DFT results

According to r²SCAN, ScCoGa4 (Cmcm) has an average net Bader charge per Sc atom of 1.54 e, an average net Bader charge per Co atom of -0.76 e and an average net Bader charge per Ga atom of -0.19 e.
At the r²SCAN level, La2VAgN (P4/mmm) shows a mean atoms-in-molecules (AIM) basin volume for La of 23.4 Å³, a mean atoms-in-molecules (AIM) basin volume for V of 18.9 Å³, a mean atoms-in-molecules (AIM) basin volume for Ag of 30.7 Å³ and a mean atoms-in-molecules (AIM) basin volume for N of 14.1 Å³.
At the r²SCAN+rVV10 shifted to the HSE06 gap level, C5HF4N (Pnma) shows a refractive index at 589 nm for light polarized along a of 1.54, a b-axis refractive index at 589 nm of 1.89 and a refractive index along the c axis at 589 nm of 1.66.
According to r²SCAN, TiMnCoSi (F-43m) has an average net Bader charge per Ti atom of 1.32 e, an average net Bader charge per Mn atom of -0.28 e, an average net Bader charge per Co atom of -0.76 e and an average net Bader charge per Si atom of -0.28 e.
At the r²SCAN with spin–orbit coupling level, ZnSeO3 (zinc selenite) (C2/m) shows a spin splitting of the valence band of 0.00 meV, a spin-splitting parameter α of the valence band of 0.00 eV Å, a conduction-electron spin splitting of 0.00 meV and a linear spin-splitting coefficient of the conduction band of 0.00 eV Å.
According to r²SCAN, MgCuH3 (Ama2) has an E_f of -0.11 eV per atom.
According to r²SCAN+rVV10, K4Y3BiSe8 (R-3m) has a volume per atom of 28.9 Å3/atom.
At the r²SCAN level, Mg3Ni9GeC2 (P-3m1) shows a worst-axis resistivity scaling figure of merit ρ0 × λ of 31.0 ×10⁻¹⁶ Ω m².
At the r²SCAN shifted to the HSE06 gap level, TiSn4O10 (P-1) shows a refractive index in the long-wavelength limit of 2.03, an electronic contribution to the dielectric constant of 4.13, a RI at 589 nm of 2.08, a birefringence in the long-wavelength limit of 0.125, a birefringence Δn at 589 nm of 0.131 and a Vd of 27.
At the r²SCAN level, ZrFe2Pd8 (C2/m) shows a 4d orbital population per Zr atom (occupied states) of 2.8, an occupied Zr 4d band center relative to the Fermi level of -3.14 eV, a 3d orbital population per Fe atom (occupied states) of 6.4, an occupied Fe 3d band center relative to the Fermi level of -3.88 eV, a 4d orbital population per Pd atom (occupied states) of 9.3 and an occupied Pd 4d band center relative to the Fermi level of -3.07 eV.
According to r²SCAN+rVV10, La3PS2 (Immm) has a Vzz at the P nucleus of 0.61 ×10²¹ V/m², a η of the EFG at P of 0.84, a Vzz at the S nucleus of 0.27 ×10²¹ V/m², a η of the EFG at S of 0.79, an unsigned quadrupole coupling constant (QCC) of S of 0.451 MHz and a highest-frequency S NQR line of 0.248 MHz.
According to r²SCAN, ScMg2Al (Pmmm) has a volume-normalised absorption cross-section of a small spherical particle in water over 400–700 nm of 18 μm²/μm³ and a volume-normalised absorption cross-section of a small spherical particle in water over 700–1350 nm of 4.9 μm²/μm³.